Simulation summary

ωB97X-D3(BJ) run on gaseous Sc(OMe)3⁺, doublet, cation of: trimethoxoscandium finished: min. Sc-O distance (centre to ligand) = 1.815 Å, center-to-ligand d_max(Sc–O) = 2.156 Å, θ_min(O–Sc–O) = 114 degrees, largest O–Sc–O bond angle = 125 degrees
PBE0-D3(BJ) run on gaseous Sc(mmp)3, mmp: 1-methoxy-2-methyl-2-propoxo finished: shortest centre–ligand Sc–O bond length = 1.963 Å, r_max(Sc–O), central atom to ligand = 2.392 Å, intrinsic atomic orbital charge on the central Sc = 1.38 e, Q_Bader of the central Sc = 2.13 e